G0W0@ωB97X-D3(BJ)//ωB97X-D3(BJ) run on gaseous Ta(CH2Ph)Cl4, name: (benzyl)tetrachlorotantalum (remark: not checked against measurements) finished: ionisation energy of occupied level 1, counted from the highest, degenerate levels grouped = 9.0 eV, ionisation energy of occupied level 2, counted from the highest, degenerate levels grouped = 9.7 eV, ionisation energy of occupied level 3, counted from the highest, degenerate levels grouped = 10.8 eV, ionisation energy of occupied level 4, counted from the highest, degenerate levels grouped = 10.9 eV, ionisation energy of occupied level 5, counted from the highest, degenerate levels grouped = 11.1 eV, ionisation energy of occupied level 6, counted from the highest, degenerate levels grouped = 11.4 eV
PBE0-D3(BJ) on r²SCAN+rVV10 geometries run on amorphous SnO2 network, reaction Sn-O + HBr → Sn-Br + H-O of one molecule with one Sn-O bond, bond selected as typical, Sn–O distance 2.05 Å, first shell of 6 O for the attacked Sn and 3 Sn for the leaving O, Sn–O–Sn angles involving the bond 102°, 130° (remark: barely checked against measurements; a learned potential made the glass; other bonds change too; probably about 0.2 eV too low, to judge by coupled cluster on molecules; the search is unsure in glasses with a metal) finished: Ea (from the molecule's lowest state next to the bond) = 0.04 eV
r2SCAN run on amorphous gallium zinc oxide with an atomic Ga:Zn ratio of 2:1, Ga atom (bonded to 4 O; 3.91 Å from the defect) at interstitial H (charge -1; as a hydroxyl; nearest metals Ga at 2.5 Å, Ga at 2.7 Å, Ga at 3.1 Å, Ga at 3.3 Å and Ga at 3.3 Å) (remark: such values missed their lab check; a learned potential made the glass; metals trap two of the electrons; includes a lasting rearrangement of the glass) finished: ⁷¹Ga C_Q = -13.4 MHz, quadrupolar asymmetry = 0.28
rev-vdW-DF2 run on surface reaction CH3CC_ads → CH2CC_ads + H_ads on CoSi2(110), Co/Si termination (remark: this method missed its lab check) finished: transition-state energy relative to the adsorbed reactant = 1.19 eV
HSE06 run on silicon (Si), tin-fluorine pair (Sn_{Si}–F_{i}), M_tot = 1 μ_B at q = 0, M_tot = 0 μ_B at q = -1, metastable state at q = 0 (remark: one charge is never the lowest (negative U)) finished: ΔQ (0/-1) = 1.56 amu^½ Å, ΔR_max between charge states 0 and -1 = 0.11 Å
r²SCAN+rVV10 run on Mg-doped monoclinic Hf0.75Zr0.25O2 (P21/c) with Mg on 3.12% of cation sites and charge-compensating vacancies on 1.56% of O sites, fully relaxed Hf23Zr8MgO63 supercell, one special quasi-random structure finished: mean Born charge of magnesium = 2.27 e, mean Born charge of hafnium = 5.13 e, mean Born charge of zirconium = 5.16 e, mean Born charge of oxygen = -2.56 e
ωB97X-D3(BJ) run on the transition state of the gas-phase protolysis GeCl2(OH)2 + H2O → GeCl(OH)3 + HCl, singlet path finished: interatomic distance R(Ge-Cl) of the cleaving bond = 2.76 Å, order of the breaking germanium-chlorine bond from Mayer analysis = 0.41, interatomic distance R(H-O) of the cleaving bond = 1.04 Å, order of the breaking hydrogen-oxygen bond from Mayer analysis = 0.74, incipient Ge–O bond distance = 1.93 Å, forming-bond Ge-O Mayer BO = 0.65
DD-r²SCAN run on aluminum nitride (AlN), titanium incorporated on the aluminum sublattice (Ti_{Al}), spin state with total moment 1 μB for defect charge 0 and 2 μB for defect charge -1 (remark: such values missed their lab check) finished: reorganisation energy λ for q = 0, starting at the q = -1 equilibrium geometry = 0.86 eV, Huang–Rhys factor in charge state 0, starting from the geometry of charge state -1 = 10, effective vibrational energy ħΩ of the charge 0 state along the 0/-1 configuration coordinate = 76 meV, reorganisation energy λ for q = -1, starting at the q = 0 equilibrium geometry = 0.82 eV, Huang–Rhys factor in charge state -1, starting from the geometry of charge state 0 = 11, effective vibrational energy ħΩ of the charge -1 state along the 0/-1 configuration coordinate = 70 meV
r²SCAN+rVV10//rev-vdW-DF2 run on reaction Ru(chd)(CO)3* → Ru(cyclo[CH2CHCHCHCHCH])(CO)3* + H* on Al-terminated RuAl(100) precovered with 16.1 H per nm², 1.61 nm² cell, chd: 1,3-cyclohexadiene (remark: the same calculation in rev-vdW-DF2 missed its lab check on clean surfaces' barriers) finished: transition-state energy relative to the adsorbed reactant = 1.05 eV
optB88-vdW on rev-vdW-DF2 geometries run on pristine (111) facet of Al, ordered monolayer of the thiol C7H8S (R-SH → RS* + ½ H2, R = benzyl), coverage 4.84 molecules nm⁻², 2 per surface cell (remark: not checked against measurements; a thicker slab binds a little more weakly) finished: monolayer formation energy per molecule from the uncoated substrate and the vapor (negative values favorable) = -1.73 eV
B3LYP-D4/C-PCM run on third transition state in the aqueous cleavage of the Si-Sb bond of Si(OH)3-SbH2 (a cluster model of antimony-doped silicon) by HF2⁻, 3 further explicit waters, etchant at 1 mol/L, associative path; at this point: H transfer finished: Si–Sb(leaving group) distance = 4.425 Å, absolute value of the imaginary frequency = 1297 cm-1
r²SCAN+rVV10 run on cation-anion co-doped m-Hf0.5Zr0.5O2 (P21/c), Al on 6.25% of cation sites, H on 3.12% of anion sites, fully relaxed Hf15Zr15Al2O62H2 supercell, one special quasi-random structure finished: effective coordination number of oxygen = 3.4, mean O bond length = 2.116 Å, effective coordination number of hydrogen = 2.2, mean H bond length = 2.046 Å